First-principles data

With r²SCAN, we obtain for monoclinic Mo₅Nb₂TaW [Cm] an avg. distance from Mo to its 8 NNs of 2.763 Å.
With GGA-PBEsol, we obtain for orthorhombic CrFe₂Mo₃ [Amm2] an avg. distance from Mo to its 8 NNs of 2.599 Å.